First-principles data

GeC2As4 [Pn-3m] by PET-OMat-S (machine-learned potential) → lowest zone-center optical phonon frequency (negative if imaginary) -198.7 cm^-1
MgSn3N4 [Pm-3m, cubic] by vdW-DF-cx → lowest zone-center optical phonon frequency (negative if imaginary) 103.0 cm^-1
W3Ag2Ni [P4/mmm, tetragonal] by PET-OMat-S (machine-learned potential) → lowest zone-center optical phonon frequency (negative if imaginary) 57.13 cm^-1
NaNbO3 [Pm-3m], at 4 GPa by PET-OMat-S+D3(BJ) (machine-learned potential) → lowest zone-center optical phonon frequency (negative if imaginary) -150.7 cm^-1
C6H4N2Se [P21/c], at 6 GPa by HSE06+D3(BJ) → lowest zone-center optical phonon frequency (negative if imaginary) 44.12 cm^-1
Bi2FeAlO6 [P4/mmm] by MACE-MPA-0 (machine-learned potential) → lowest zone-center optical phonon frequency (negative if imaginary) -256.1 cm^-1
MnCd2 [P4/mmm, tetragonal] by DFT-PBEsol (remark: not the ground state) → lowest zone-center optical phonon frequency (negative if imaginary) 52.15 cm^-1
Rh7In [Fm-3m, cubic] by PET-OMat-S (machine-learned potential) → lowest zone-center optical phonon frequency (negative if imaginary) 93.57 cm^-1
Sc4ZrAg5 [P4/mmm] by PET-OMAD-S (machine-learned potential) → lowest zone-center optical phonon frequency (negative if imaginary) 50.48 cm^-1
C7H5F2NO [P21], at 6 GPa by r2SCAN+D3(BJ) → lowest zone-center optical phonon frequency (negative if imaginary) 83.25 cm^-1
Pb3ZnS4 [P-43m, cubic] by MACE-MPA-0 (machine-learned potential) → lowest zone-center optical phonon frequency (negative if imaginary) 28.83 cm^-1
Sr2ZnO2I2 [C2/m, monoclinic] by DFT (LDA) → lowest zone-center optical phonon frequency (negative if imaginary) 60.56 cm^-1
cubic perovskite KYbF3 by SevenNet-l3i5 (machine-learned potential) → lowest zone-center optical phonon frequency (negative if imaginary) -28.26 cm^-1
BiPTe [Pnma, orthorhombic] by PET-MAD-S 1.6 (machine-learned potential) → lowest zone-center optical phonon frequency (negative if imaginary) 31.27 cm^-1
AlB3P3As [Cm, monoclinic] by PET-OMat-S (machine-learned potential) → lowest zone-center optical phonon frequency (negative if imaginary) 115.7 cm^-1
K2UO4 (potassium uranate) [Cmmm, orthorhombic] by revPBE0 → lowest zone-center optical phonon frequency (negative if imaginary) 66.73 cm^-1